Calculated properties

| crystal | symmetry | case | theory | remark | result |
|---|---|---|---|---|---|
| Pd_5 cluster on the clean TiC(100) surface | - | lowest form found, unreacted with the surface | r²SCAN+rVV10 | this method missed its lab check; this method wrongly makes the bulk metal magnetic | energy per atom relative to the bulk metal 0.50 eV |
| wet-etch step in which aqueous H$_2$O$_2$ breaks the Zr-O bond of the ZrO$_2$ cluster model ZrF$_3$-OZr(OH)$_3$ while keeping its own O-O bond | - | 3 further explicit waters, etchant at 1 mol/L, a path on which the metal first binds the new group | ωB97M-V/SMD//B3LYP-D4 | this method missed its lab check; includes the metal's uptake of water; the metal may hold too few waters; forms with a further bridge, which can be much lower, were left out | relative Gibbs energy of the pre-reactive complex (25 °C, separated reactants as zero) -86.8 kJ mol⁻¹; G(TS1) − G(separated reactants) for Zr–O formation at 25 °C -66.4 kJ mol⁻¹; Gibbs free energy at 25 °C of intermediate Int1 (after the metal binds a new ligand other than water, before bond cleavage) referenced to the infinitely separated reactants -99.0 kJ mol⁻¹; Gibbs free energy of the second transition state (H transfer) relative to the separated reactants at 25 °C -98.1 kJ mol⁻¹; relative Gibbs energy ΔG of INT2 (bond uncleaved, incoming non-water group bound to the metal, 25 °C, separated reactants as zero) -125.4 kJ mol⁻¹ |
| β-Si$_3$N$_4$(0001) surface terminated with 6.0 NH$_2$ and 6.0 NH per nm² | - | band of the twist of NH2 bonded to Hf and Si (mixed with the wag of NH2 bonded to Hf and Si; the higher in wavenumber of 2 such; one mode per cell) at the reacting site after the step N-HfCl(NH2)2* + NH3 → N-Hf(NH2)3* + HCl (earlier: HfCl4 binds at N-H and loses Cl as HCl, then NH3 replaces the grafted group's Cl with NH2, releasing HCl (twice)), 1.5 nm² cell | DFT (PBEsol) | not checked against measurements; the product may have lower forms; rough, from few k-points | total in-plane IR intensity per cell (both components added) 56 km/mol |
| single Ca atom on free-standing monolayer 1H-MoS$_2$ doped with O at both S sites of one column | - | - | RPBE on r²SCAN+rVV10 geometries | the same calculation in r2SCAN+rVV10 missed its lab check; may not be converged | binding energy at the most stable site, relative to the free atom (positive = bound) 1.27 eV; E$_{TS}$ − E$_{free}$ atom for penetration through the sheet 4.45 eV; energy relative to an adatom on the pristine sheet at its deepest site -0.52 eV; transition-state energy for passing through the sheet, relative to an adatom on the pristine sheet 5.20 eV |
| 4H-SiC | P63mc | Na on C's site, 4H polytype, hexagonal (h) C site, charge +2, 1 unpaired electron, Na relaxed off the site, like an interstitial beside a vacancy, no free-carrier scattering, averaged over directions | r²SCAN + T-matrix and Boltzmann transport | this method missed its lab check on dopants that give free carriers; the defect's scattering is probably a little low; leaves out scattering by the defect's spin or reorientation; may not be converged in the phonon mesh; rough, as it's largely extrapolated to long waves | 300 K lattice thermal conductivity at a defect density of 1E21 cm-3 52.8 W/(m·K) |
| baddeleyite (ZrO$_2$) | - | Cl-Ga pair (Cl$_{O}$–Ga$_{Zr}$), charge +1, spin 1/2, on the O site with 3 Zr at a mean 2.09 Å, about C1 symmetry, nucleus: O with 3 Zr at 2.10 to 2.18 Å and 1 O at 2.26 Å, 2.26 Å from the atom with the most spin | DD-PBE0 on HSE06 geometries | this charge is never the stable one | Fermi contact hyperfine coupling a$_{iso}$ of ¹⁷O -48.1 MHz; ¹⁷O dipolar hyperfine coupling T (A∥ = a$_{iso}$ + 2T) -51.3 MHz; oxygen-17 quadrupole coupling constant (QCC) -4.65 MHz; Voronoi spin population of the atom 0.315 electrons |
| splitting of chemisorbed AlH$_2$F into adsorbed AlH$_2$ and a fluorine adatom on Al-terminated Ni$_2$Al$_3$(10-11) | - | - | optB88-vdW//rev-vdW-DF2 | the same calculation in rev-vdW-DF2 missed its lab check | energy barrier for the surface reaction from the adsorbed initial state 0.43 eV; E$_{TS}$ relative to the gas-phase reactant -1.90 eV |
| solid Ga(C19H36N3)Cl2 (C19H36N3 has SMILES CC(C)N(C(=NC1CCCCC1)[N-]C1CCCCC1)C(C)C) | - | molecular crystal, space group C2/c, 2 formula units per primitive cell, hypothetical packing copied from the Al analogue | r²SCAN+rVV10//rev-vdW-DF2 | the same calculation in rev-vdW-DF2 missed its lab check on differences between like compounds | sublimation energy excluding zero-point and thermal contributions 162.5 kJ mol⁻¹; sublimation enthalpy at 298 K, estimated as the static lattice energy magnitude minus 2RT 157.6 kJ mol⁻¹ |
| α-cristobalite SiO$_2$(101) surface with 4.9 single silanol groups/nm² | - | reaction O-AlMe2* + H2O2 → O-AlMe(OOH)* + CH4 (co-reactant's ligand exchange; following O-H* + AlMe3 → O-AlMe2* + CH4; the grafted Al is bonded to one O and one OH of the surface), 1.63 nm² cell | r²SCAN+rVV10 | - | TS bond length of the new Al-O bond 1.86 Å; TS bond length of the new H-O bond 1.32 Å; TS bond length of the new H-C bond 1.38 Å; transition-state O-H bond length, shorter of the two bonds broken 1.11 Å; transition-state O-H bond length, longer of the two bonds broken 1.26 Å; saddle-point distance R(Al···C) of the bond broken in the reaction 2.09 Å |
| Si–H bond scission by F⁻(aq) in the silicon model cluster Si(SiH$_3$)$_3$–H | - | no further explicit waters, etchant at 1 mol/L, associative path | LC-ωPBE-D3(BJ)/SMD//B3LYP-D4 | this method missed its lab check; rough, as its top isn't a saddle; with so few waters the barrier may be far off | Gibbs free energy barrier at 25 °C (largest rise from the reactants or any preceding minimum) 94.2 kJ mol⁻¹; log10(k$_{Eyring}$/s⁻¹) per bond at 25 °C with 1 mol/L etchant -3.7 |
| glassy Zr$_2$Al$_2$O$_7$ | - | one Ar atom, at one cell's lowest site, centred 1.25 Å from the nearest atom of the undisturbed glass, closest contact Ar to Al 2.37 Å | r²SCAN+rVV10 | not checked against measurements; a learned potential made the glass; bonds of the glass change | binding energy of the dissolved species in the host (free gas as zero, negative if bound) 2.84 eV; ZPE correction to the solution energy 0.04 eV |
| the aqueous cleavage of the Si-Si bond of SiHF-Si on an edge of a ten-atom cage cut from silicon and capped with H, as on a (100) face (a cluster model of silicon) by HF2⁻ with NH4⁺ | - | 3 further explicit waters, etchant at 1 mol/L, its parts already together, associative path | B3LYP-D4/C-PCM | this method missed its lab check | Gibbs free energy at 25 °C of the upper point relative to the lower point (points taken from the ωB97M-V barrier) 84.9 kJ mol⁻¹ |
| amorphous In-Ga-Zn oxide (In:Ga:Zn = 3:1:1) | - | O atom (bonded to 4 In; 3.39 Å from the defect) at interstitial H (charge -1; as H on metal; nearest metals In at 1.8 Å, In at 1.9 Å, In at 3.1 Å, In at 3.3 Å and Ga at 3.4 Å) | HSE06 on r²SCAN geometries | such values missed their lab check; a learned potential made the glass; usually not the lowest form at this charge | C_Q(¹⁷O) 2.10 MHz |
| amorphous Y2Si2O7 | - | one He atom | r²SCAN on r²SCAN+rVV10 geometries | not checked against measurements; a learned potential made the glass | insertion energy at the most favorable site (from the gas phase, negative when bound, median across 5 cells) 0.10 eV |
| OH adsorbed on the Ir(111) surface with 1.9 preadsorbed acetylacetonate ligands per nm² | - | 1.61 nm² cell, acac: acetylacetonate | optB88-vdW//rev-vdW-DF2 | the same calculation in rev-vdW-DF2 missed its lab check on clean surfaces; the clean surface's cell may differ in width | change in adsorbate binding energy from the clean surface (positive = weakened, negative = strengthened) -0.22 eV |
| zinc-blende SiGe | F-43m | vanadium interstitial defect, an ordered alloy, charge +1, spin 2, about Td symmetry, nucleus: V with 4 Si at 2.51 Å and 6 Ge at 2.80 to 2.82 Å, part of the defect and with the most spin | hybrid DFT (HSE06) | not checked against measurements; the ground state is unsure; a mean over unlike nuclei or directions | eQV_zz/h (⁵¹V) 0.00 MHz |